Computed values

Crystal; Space group; System; Functional; Remark; Result
Ca4Hf3RuO12; P4/mmm; -; HSE06; -; magnetic moment per atom 0.1 μB/atom
LaBi2; Cmmm; -; SG4; doubtful: it includes the strain energy of another functional's geometry; relative energy E_rel (reference: Cmcm structure) 8.34 meV/atom
In3GaAsSb3; R3m; +0.8% isotropic strain within the (10-10) plane; PET-OMat-S (machine-learned potential); -; "strain-induced change in total energy 0.899 meV/atom; ⟨σ∥⟩ (tension positive) 0.559 GPa"
Fe3Cu3C2; R32; -; PBEsol; -; magnetic moment per atom 0.5 μB/atom
Si5Ge4Sn; Imm2; uniaxial strain ∥ [001]: +1.2%; HSE06; -; "d_max from Si to its first coordination shell 2.553 Å; mean lateral strain ε_lat -0.315 %"
CsCl-type cobalt monosilicide; -; -; WC; -; magnetic moment per atom 0.2 μB/atom
Nb6AlGaC2; Amm2; +1% isotropic strain within the (010) plane; PBEsol; -; cell volume per atom 15 Å³/atom
SrNi2SiGe; I4mm; -; TM; -; near-Fermi-level density of states (DOS, window half-width ≈ 0.2 eV) 0.638 states/eV per atom